{"compound": "trigonal K₂OsF₆", "space_group": "P-3m1", "method": "r²SCAN", "electron density of states mass [m_e]": 18, "effective density of conduction states at 300 K [per cm³]": 1.9e+21, "distance to the next conduction band of its spin [eV]": 0.01, "hole density of states mass [m_e]": 24, "effective density of valence states at 300 K [per cm³]": 3e+21, "distance to the next valence band of its spin [eV]": 0.57}